With r²SCAN+rVV10, we obtain for a gain peak (mostly the Si-O stretch of O bonded to Hf and Si) in the infrared difference spectrum (after less before, reacting groups only, field normal to the surface, 20 cm-1 line width) of the step O-H* + HfCp(NMe2)3 → O-Hf(C5H5)(NMe2)2* + HNMe2 on α-cristobalite SiO2(101) with 4.9 single silanols per nm² (1.6 nm² cell) (remark: such values missed their lab check in r2SCAN+rVV10; the product may have lower forms) a harmonic wavenumber of 1057 cm-1.
With rev-vdW-DF2, we obtain for the band of the Si-H stretch of SiH bonded to three Si (3 modes per cell) at the reacting site after the step N-H* + HfCl4 → N-HfCl3* + HCl on (2×1)-reconstructed Si(100) surface with each dimer capped by one NH₂ and one H and all NH₂ on the same side of the row (in-plane cell area of 1.2 nm²) (remark: the product may have lower forms) a harmonic wavenumber (intensity-weighted mean) of 2097 cm-1.